Computed values

At the rev-vdW-DF2 level, SiICH<sub>2</sub>CHCH<sub>2</sub> on Si-terminated RhSi(011) in the MnP structure, indexed with b < a < c shows a shortest adsorbate-to-substrate C–Si bond distance of 1.96 Å, a shortest adsorbate-to-substrate Si–Rh bond distance of 2.32 Å, a shortest adsorbate-to-substrate I–Si bond distance of 2.83 Å, a maximum C-C bond length within the adsorbate of 1.57 Å, a length of the C–Si bond in the adsorbed state of 1.91 Å and a length of the Si–I bond in the adsorbed state of 2.66 Å.